DFT results

intermetallic SrCuGa (P6_3/mmc) / r2SCAN / density of states within about 0.2 eV of the Fermi level: 0.789 states/eV per atom
intermetallic V2Nb7 (C2/m), P = 2 GPa / r2SCAN / density of states within about 0.2 eV of the Fermi level: 1.510 states/eV per atom
zirconium phosphide (Zr4P) (Pm-3m) / OFR2 / density of states within about 0.2 eV of the Fermi level: 1.115 states/eV per atom
Ca2Ti2As2OCl2 (I4/mmm), +1.5% biaxial strain in the (001) plane, other dimensions held / PBEsol / density of states within about 0.2 eV of the Fermi level: 0.512 states/eV per atom / largest spin moment on one atom: 0.001 μB / energy relative to the unstrained cell: 5.740 meV/atom / mean in-plane stress, positive in tension: 3.296 GPa
WCo2Ni (P4/mmm) / LDA (remark: doubtful: the average over energy may be far from the value at the Fermi level itself, and can even change the other way) / density of states within about 0.2 eV of the Fermi level: 0.509 states/eV per atom
intermetallic W3Pt (Pm-3n), biaxial ε_∥ = +1%, (001) plane / r2SCAN / density of states within about 0.2 eV of the Fermi level: 0.888 states/eV per atom / energy relative to the unstrained cell: 6.486 meV/atom / mean in-plane stress, positive in tension: 6.505 GPa
intermetallic NbMoCo (P3m1) / PBEsol / density of states within about 0.2 eV of the Fermi level: 1.114 states/eV per atom / mean Fermi velocity: 3.573 10⁵ m/s / spin polarisation near the Fermi level: -9.59 % / largest spin moment on one atom: 0.596 μB
V6RuCo (Pm-3), +0.5% uniaxial strain along [001] / PBEsol / density of states within about 0.2 eV of the Fermi level: 0.880 states/eV per atom / energy relative to the unstrained cell: 0.311 meV/atom / uniaxial stress, positive in tension: 1.755 GPa